First-principles data

monoclinic (P21/c) ZrO2 with Cd on 9.38% of the cation sites and compensating vacancies on 4.69% of the O sites, stress-free, one quasi-random Zr29Cd3O61 cell | r2SCAN+rVV10 | effective coordination number around Cd 5.6 | mean interatomic distance from Cd to its bonded neighbors 2.270 Å | effective coordination number around Zr 6.4 | mean interatomic distance from Zr to its bonded neighbors 2.132 Å | effective coordination number around O 3.4 | mean interatomic distance from O to its bonded neighbors 2.141 Å
antipolar Pbca phase of Hf₀.₅Zr₀.₅O₂ with Cd substituted on 3.12% of the cation sites and 1.56% of the O sites vacant for charge compensation, 0 GPa, Zr₁₆Hf₁₅CdO₆₃ quasirandom supercell, single configuration | r2SCAN+rVV10 | effective coordination number around Cd 5.8 | mean interatomic distance from Cd to its bonded neighbors 2.281 Å | effective coordination number around Hf 6.7 | mean interatomic distance from Hf to its bonded neighbors 2.128 Å | effective coordination number around Zr 6.8 | mean interatomic distance from Zr to its bonded neighbors 2.148 Å